amorphous SiO2 with an OH coverage of 4.1 nm⁻², etch step (*O)2Si(OH)2 + HF(g) + H2O(g) → (*O)SiF(OH)2 + *OH + H2O(g) (HF breaking the Si-O back bond, with H2O as the proton's relay), one Si at the site coordinated before the step to O at 1.60, 1.63, 1.64 and 1.64 Å, 1.45 nm² simulation cell by rev-vdW-DF2//r2SCAN+rVV10 (remark: not checked against measurements; a better way to the gas may need less; one patch of a glass that a learned potential made; one site of one small amorphous model; the surface is metastable, as it has a lower form) => desorption energy of the gaseous reaction product 0.61 eV